DFT results

At the DFT (r2SCAN) level, Co₄NbPt (F4̄3m) shows a size of the spin moment per niobium atom with spin-orbit interaction included of 0.53 μB, a size of the spin moment per cobalt atom with spin-orbit interaction included of 1.88 μB and a net spin magnetisation including spin-orbit coupling of 6.48 μB per formula unit.
According to r2SCAN+rVV10, BaLiPmSe₃ (P2₁/m) (remark: 4f levels left out) has a theoretical E_g (direct) of 1.74 eV.